DFT results

| Crystal | Space group | System | Method | Remark | Result |
|---|---|---|---|---|---|
| BaGa12O19 | P63mc | - | DFT-r2SCAN | signs depend on the cell's orientation | second-order nonlinear coefficient d33 -0.23 pm/V; second-order nonlinear coefficient d31 0.03 pm/V |
| PtAu2F8 | P-1 | calculated at 300 K | r2SCAN+rVV10 | - | Λ_median of heat-carrying phonons 11 nm; median velocity of the phonons responsible for heat conduction 1.7 km/s; median lifetime of the phonons responsible for heat conduction 6.3 ps |
| SrIrGe3 | I4mm | - | DFT-r2SCAN | - | vibrational free energy at 50 K 25 meV atom⁻¹; vibrational free energy at 100 K 21 meV atom⁻¹; vibrational free energy at 200 K -1 meV atom⁻¹; vibrational free energy at 298 K -35 meV atom⁻¹; vibrational free energy at 600 K -181 meV atom⁻¹; vibrational free energy at 1000 K -435 meV atom⁻¹ |
| ilmenite-type magnesium metagermanate | - | - | DFT-r2SCAN | - | phonon-induced slope of E_g(T) at 300 K without thermal expansion -0.73 meV/K; electron-phonon zero-point renormalization of the band gap (fixed lattice) -603 meV; constant-volume vibrational band-gap renormalisation at 300 K -701 meV |